MgZr3Ti2 in P4/mmm, tetragonal | r2SCAN meta-GGA | volume per atom: 21.3 Å^3/atom
Mg2Ge2PSbAs2 in C2, monoclinic | PET-OMat-S (machine-learned potential) | transverse wave speed c_T in a polycrystalline solid: 2.473 km s⁻¹ | elastic Debye temperature θ_D: 276.2 K
Mg3La3PdAu2 in P-62m, (10-10) surface, 6.7 Å film | DFT (PBEsol) | mean density of states in a window of roughly ±0.2 eV centred on E_F: 0.890 states/eV per atom
MgZnO2, film with its surfaces parallel to the (001) planes, ~12 Å thick ({110} of the parent cubic lattice) | HSE06@PBE | ionization potential (IP): 7.22 eV
NiAlO4 in Pmmm, orthorhombic | BEEF-vdW | heat of formation: -1.42 eV/atom
Cd2HgSe2Te in P3m1, (11-20) surface, 8.8 Å film | r2SCAN meta-GGA | computed direct gap E_g,dir: 1.425 eV
Ga2SeS in R3m, rhombohedral, 2D sheet, layer count 1 | r2SCAN+D3(BJ) (remark: doubtful) | ionization potential (IP): 6.16 eV
Ge2Si3C2 in Cm, monoclinic, neutral V(C) center (site 2 of 4), cell size N_atoms = 42 | AM05 | mean density of states in a window of roughly ±0.4 eV centred on E_F: 0.165 states/eV per atom
GeO, 2D sheet | r2SCAN+SOC | E_vac − E_CBM: 2.90 eV
In4P3Sb (11-20) in R3m, rhombohedral, 8.5-Å-thick slab | DFT-LDA | ionization potential (IP): 5.16 eV
Ta2NbC3 (10-10) in P-3m1, trigonal, 5.4-Å-thick slab | MS1 (remark: doubtful: it includes the strain energy of another functional's geometry) | γ_surf: 3.20 J m-2
Y2Pd6B in Fm-3m, cubic, Zn(Pd) center, 1 of 24 replaced | BEEF-vdW (remark: doubtful: it includes the strain energy of another functional's geometry) | substitution energy: 1.34 eV